DFT-HSE06 gives CuGaO2 (I-42d) (remark: doubtful: it includes the strain energy of another functional's geometry) an energy relative to the P63/mmc structure of 134.8 meV/atom.
DFT-HSE06 predicts that AuSn (Fddd) (remark: doubtful: it includes the strain energy of another functional's geometry) has an energy relative to the P63/mmc structure of 57.03 meV/atom.
GFN1-xTB (tight binding) predicts that wurtzite BN has an energy relative to the P63/mmc structure of -92.73 meV/atom.
WC predicts that V2AlC (R-3m) (remark: doubtful: it includes the strain energy of another functional's geometry) has an energy relative to the P63/mmc structure of 91.04 meV/atom.
DFT-HSE06 predicts that V2CGe (C2/m) (remark: doubtful: it includes the strain energy of another functional's geometry) has an energy relative to the P63/mmc structure of 107.3 meV/atom.
DFT-r2SCAN predicts that MgCN2 (Pnma) has an energy relative to the P63/mmc structure of 29.57 meV/atom.
TM gives Ti3Al (Pmmn) (remark: doubtful: it includes the strain energy of another functional's geometry) an energy relative to the P63/mmc structure of 13.87 meV/atom.